Simulation summary

Crystal & Space group & System & Functional & Remark & Result \\
\hline
ScZrP2 & P4/mmm, no. 123 & - & LDA+SOC & - & electronic density of states near the Fermi level (within about 0.2 eV) 0.360 states/eV per atom; average Fermi velocity 6.867 10⁵ m/s \\
MgVI4 & - & 2D sheet & HSEsol & - & calculated largest spacing between adjacent energy levels near the Fermi level 3.420 eV; calculated gap between the highest occupied and lowest unoccupied levels 3.420 eV; maximum site-projected spin moment 2.684 μB \\
SrMg2Ag & - & (001) film, about 13 Å thick, with Zn for the outermost Mg & r2SCAN & - & electron work function 3.5 eV \\
Ti2V10CrMo3 & Pmmm, no. 47 & - & HISS & - & calculated band-gap energy 0.0 eV \\
OsSbTe & P21/c & - & HSE03 & - & calculated minimum direct energy gap 1.625 eV \\
Ti3Pd2 (101) & P4/mmm, no. 123 & 11.2 Å thick layer & rMS-RPBEl & doubtful: it includes the strain energy of another functional's geometry & surface energy γ 2.0 J/m2 \\
PdNi5 & P-3m1, no. 164 & - & HSE06 & - & net magnetic moment μ 0.8 μ_B/atom \\
InAl2BP4 & Pm, no. 6 & neutral P vacancy defect (site 4 of 4), 32-atom supercell, elemental reference states & r2SCAN+SOC & doubtful: it includes the strain energy of another functional's geometry & defect formation energy 2.0 eV \\
YCuP & P-6m2 & - & HSE06 & - & calculated band-gap energy 0.0 eV \\
Ca2PdZn4Si3 & P-4m2 & Al substituting for Zn (site 1 of 3), 1 in 12 & EV93 & - & electronic density of states near the Fermi level (within about 0.4 eV) 0.298 states/eV per atom \\
EuCa2Sn4 & Immm, no. 71 & - & PBEsol & - & volume per atom 30 Å³/atom \\
BeZnS2 & - & (010)-oriented film, thickness ≈ 12 Å, indexed as {10-10} in the underlying hexagonal cell, Se substituted for the outermost S & PBEsol & - & average distance from each atom to its closest neighbor 2.170 Å; separation of the outermost nuclei along the surface normal 10.92 Å; nearest-neighbour separation between a substitutional atom and the host film 2.217 Å \\